Computed values

Y2Ni3 (Cmce), (110) surface, 8.8 Å film / HSE12s / density of electronic states g(E) within roughly 0.2 eV on either side of the Fermi level: 0.587 states/eV per atom
HfPdCu (#107), (110) surface, film 7.1 angstroms in thickness / PBEsol / density of electronic states g(E) within roughly 0.2 eV on either side of the Fermi level: 0.660 states/eV per atom